{"formula": "Al8Au4CaSi", "sg": "I4/mmm, tetragonal", "xc": "DFT-r2SCAN", "average Bader charge of Ca [e]": 1.43, "average Bader charge of Au [e]": -3.51, "average Bader charge of Al [e]": 1.82, "average Bader charge of Si [e]": -1.97}
{"formula": "Mo3VFeMgO14", "sg": "P21, monoclinic", "xc": "r²SCAN+U", "stiffness matrix element C46 [GPa]": 6.4}